DFT results

Calculations on a wurtzite Al0.67Sc0.33N(0001) thin-film capacitor with its top and bottom Mo(110) electrodes shorted together (8 cation planes thick, ordered alloy with zigzag chains of the rarer cation, bcc Mo strained to fit the film, abrupt single-domain model, with Sc in place of all the outermost cations at its top interface, polarized away from the top interface) with r2SCAN+rVV10 (remark: not checked against measurements; carriers spilled into the film in r2SCAN+rVV10, so barriers and fields reflect a pinned band edge, not the interface) yield a normal component of the zero-field polarization for the geometry of the film's central layers, measured from the centrosymmetric layered hexagonal structure of 116.4 μC/cm2 and a D at the film center of 122.4 μC/cm2.
Calculations on a shorted capacitor of polar (Pca21) Hf0.5Zr0.5O2 (111) between Ir(111) electrodes (6 cation planes thick, ordered alloy, fcc Ir strained to fit the film, abrupt single-domain model, polarization counted from cubic fluorite, with 1/2 O added for each outermost cation at its top interface, polarized away from the top interface) with r2SCAN+rVV10 (remark: not checked against measurements) yield an out-of-plane polarization change ΔP_z from cubic fluorite to the film-center structure at zero field of 25.3 μC/cm2, a D at the film center of 23.3 μC/cm2, a strain normal to the interface at the film's mid-thickness, taking bulk with the same in-plane lattice as zero of 0.2 % and a mean bulk cation–anion polar displacement along the out-of-plane direction of 0.17 Å.
Calculations on an MFM capacitor at V = 0 (film: Pca21 Hf0.5Zr0.5O2 (001), both electrodes: TiN (111) with Ti termination) (8 cation planes thick, ordered alloy, rock-salt TiN strained to the film, abrupt single-domain model, polarization relative to cubic fluorite, Ru in place of the metal of the electrode's first plane at the top interface, polarized toward the top interface) with r2SCAN+rVV10 (remark: not checked against measurements) yield an out-of-plane polarization change ΔP_z from cubic fluorite to the film-center structure at zero field of 68.4 μC/cm2, a D at the film center of 72.5 μC/cm2, a strain normal to the interface at the film's mid-thickness, taking bulk with the same in-plane lattice as zero of -0.7 % and a mean bulk cation–anion polar displacement along the out-of-plane direction of 0.29 Å.